First-principles data

HSE06 (partly with r²SCAN force constants) + T-matrix and Boltzmann transport run on 3C-SiC in F4̄3m, No. 216, Na replacing C (Na_{C}), charge +3, Na relaxed off the site, no free-carrier scattering, 1e20 defects/cm³ (remark: the same calculation in r2SCAN missed its lab check on dopants that give free carriers; the defect's scattering is probably a little low; from a small supercell, whose images affect the defect strongly; rough, as an atom is too loosely held to be harmonic) finished: ⟨τ_ph-def⁻¹⟩ at 2 THz = 420 ns⁻¹, ⟨τ_ph-def⁻¹⟩ at 3 THz = 22 ns⁻¹, ⟨τ_ph-def⁻¹⟩ at 4 THz = 18 ns⁻¹, ⟨τ_ph-def⁻¹⟩ at 6 THz = 44 ns⁻¹, ⟨τ_ph-def⁻¹⟩ at 8 THz = 170 ns⁻¹, ⟨τ_ph-def⁻¹⟩ at 12 THz = 160 ns⁻¹